Calculated properties

Within DFT-PBEsol, defect chalcopyrite cadmium thioaluminate is found to have a lattice constant a of 5.522 Å, a lattice constant c of 10.14 Å, a density of 3.162 g/cm³ and a mean distance to the nearest neighbour of 2.299 Å. When CdAl2S4 (I-4) is measured, a = 5.564, c = 10.32 Å (defect chalcopyrite, 298 K) and the density is 3.06 g/cm³ (thiogallate).

B2 BePd (Pm-3m) was studied in PET-OMat-S (machine-learned potential), where its shear modulus (Hill average) equals 61.07 GPa, its Young's modulus (Hill average) equals 163.7 GPa, its elastic constant C11 equals 225.2 GPa, its elastic constant C12 equals 143.7 GPa, its elastic constant C44 equals 80.15 GPa and its Poisson's ratio (Hill average) equals 0.340.

Within DFT-PBEsol, antifluorite Rb2S (Fm-3m) (+1.2% biaxial strain in the (110) plane) (remark: without LO-TO splitting) is found to have a highest zone-center phonon of 147 cm-1.

Within vdW-DF-cx, hexagonal Cu₂AgSn (P6̄m2) is found to have a computed band gap of 0.00 eV.